formula  space group  system  theory  remark  result
Pt4AlMg7  #74  distant dopant pair  DFT (r2SCAN)  -  N(E) within ~0.4 eV of EF 0.311 states/eV per atom
hexagonal W2N3  -  -  HSE03  -  N(E) within ~0.4 eV of EF 0.291 states/eV per atom
SrLa2Sn2  P4/mbm  -  BEEF-vdW  -  N(E) within ~0.4 eV of EF 0.844 states/eV per atom
A15 InNb3  -  zirconium substitutional on indium (ZrIn), site fraction 1/8  optB88-vdW  -  N(E) within ~0.4 eV of EF 1.202 states/eV per atom
Sn3ZnZr5  #193  gallium substitutional on zinc (GaZn), site fraction 1/4  DFT (PBEsol)  -  N(E) within ~0.4 eV of EF 0.676 states/eV per atom
NbPtB  Cmcm  -  HSEsol  -  N(E) within ~0.4 eV of EF 0.296 states/eV per atom
Ag2CaSr  #123  -  v2-sregTM  -  N(E) within ~0.4 eV of EF 0.691 states/eV per atom
Ti4AuInN2  P-6m2  -  DFT (PBEsol)  -  N(E) within ~0.4 eV of EF 0.539 states/eV per atom
Ti2MoCu  Fm-3m  neutral Mo-on-Ti antisite, 32-atom cell  hybrid DFT (HSE06)  -  N(E) within ~0.4 eV of EF 0.652 states/eV per atom
VCo3  Pm-3m  -  optB86b-vdW  -  N(E) within ~0.4 eV of EF 1.013 states/eV per atom
Zn4AuIr2  #65  -  DFT-LDA  -  N(E) within ~0.4 eV of EF 0.298 states/eV per atom
TiZrSe4  #10  germanium substitutional on selenium (GeSe) (next to 2 Ti and 1 Zr), site fraction 1/16  optPBE-vdW  -  N(E) within ~0.4 eV of EF 0.422 states/eV per atom
PtAg3Sr12  #148  -  DFT (PBEsol)  -  N(E) within ~0.4 eV of EF 0.816 states/eV per atom; mixing energy relative to Sr3Pt and Sr3Ag in the R-3c structure -5.334 meV per atom
rutile-type IrO2  -  -  LAK  -  N(E) within ~0.4 eV of EF 0.480 states/eV per atom
NbZrHf2N4  #25  molybdenum substitutional on niobium (MoNb), site fraction 1/4  r2SCAN+SOC  -  N(E) within ~0.4 eV of EF 0.324 states/eV per atom
MgCuIn4  I4/mcm  -  DFT (r2SCAN)  -  N(E) within ~0.4 eV of EF 0.284 states/eV per atom
delta-Al3Pd2  #164  germanium substitutional on palladium (GePd), Ge doping level: 3.57%  r2SCAN+D3(BJ)-ATM  -  N(E) within ~0.4 eV of EF 0.202 states/eV per atom
GaTi2C MAX phase  -  silicon substitutional on carbon (SiC), Si doping level: 25%  DFT-LDA  -  N(E) within ~0.4 eV of EF 0.564 states/eV per atom
VO2  #63  -  WC  -  N(E) within ~0.4 eV of EF 0.454 states/eV per atom; spin polarization near the Fermi level 97.63 %; largest atomic spin magnetic moment 1.659 Bohr magnetons
YPd5Ga  P4/mmm  neutral Ga interstitial, 28-atom cell  hybrid DFT (HSE06)  -  N(E) within ~0.4 eV of EF 0.173 states/eV per atom
In7As5Sb2  C2/m  -  DFT (PBEsol)  -  N(E) within ~0.4 eV of EF 0.516 states/eV per atom
NiCoLa2N  #123  -  r2SCAN+rVV10  -  N(E) within ~0.4 eV of EF 0.608 states/eV per atom
AgBa5  #123  -  DFT (PBEsol)  -  N(E) within ~0.4 eV of EF 1.378 states/eV per atom
AlBa2Te4  #11  neutral tellurium vacancy defect (VTe) (site 2 of 3), 28-site supercell  DFT (PBEsol)  doubtful: the cells may differ in a second way, such as a distortion that only some of them made, so their differences needn't come from the stated change  N(E) within ~0.4 eV of EF 0.046 states/eV per atom
Fe2ScSr3O9  #164  lanthanum substitutional on strontium (LaSr) (site 2 of 2), site fraction 1/9  hybrid DFT (HSE06)  -  N(E) within ~0.4 eV of EF 0.090 states/eV per atom; spin polarization near the Fermi level 98.56 %; net spin magnetic moment per cell 22 Bohr magnetons; largest atomic spin magnetic moment 3.472 Bohr magnetons
Ir2TiCaGe  #119  neutral iridium vacancy defect (VIr), 25-site supercell  DFT (PBEsol)  -  N(E) within ~0.4 eV of EF 0.722 states/eV per atom
Ga2AuSe4  #111  neutral gallium vacancy defect (VGa), 28-site supercell  DFT (r2SCAN)  -  N(E) within ~0.4 eV of EF 0.374 states/eV per atom
Bi3Ca5O12  #189  -  DFT-LDA  -  N(E) within ~0.4 eV of EF 0.157 states/eV per atom
Ta3ZrCa3N8  #166  -  SOGGA  -  N(E) within ~0.4 eV of EF 0.147 states/eV per atom
L12 SnPt3  #221  -  optB86b-vdW  -  N(E) within ~0.4 eV of EF 0.344 states/eV per atom
WNb2HfN2  #99  neutral tungsten on the hafnium site (WHf), 24-site supercell  DFT (PBEsol)  -  N(E) within ~0.4 eV of EF 0.578 states/eV per atom
Au4Mg6Sr  #187  neutral oxygen interstitial (O_i), 33-site supercell  r2SCAN+D3(BJ)  -  N(E) within ~0.4 eV of EF 0.372 states/eV per atom